Calculated properties

compound  space group  system  functional  remark  result  measured
Nb-Ru-Mo compound Nb3Ru2Mo4  P-3m1  -  HSE12  doubtful  density of states within about 0.2 eV of the Fermi level 0.665 states/eV per atom  -
CoPt3  C2/m  +1.2% biaxial strain in the (001) plane  mBEEF  doubtful: the run may have ended in a false, metastable or unconverged electronic or spin state  density of states within about 0.2 eV of the Fermi level 1.045 states/eV per atom; mean Fermi velocity 3.651 10⁵ m/s; spin polarisation near the Fermi level -25.90 %; largest spin moment on one atom 2.216 μB  unstrained CoPt3 (L1_2 ordered, Pm-3m): ordered moment = 1.64 μB (for Co, bulk, chemically ordered, polarized neutron scattering)